Calculated properties

asymmetric coincidence-site-lattice boundary Σ23 (5 -14 3)/(-5 -13 6) in bcc Mo, misoriented by 40.5°, with interstitial C, site ranked 43 of 82 from the most stable by a learned potential, 0.66 solute atoms per nm²; RPBE (remark: not checked against measurements); segregation energy relative to the most stable bulk Mo site (negative = bound) -1.08 eV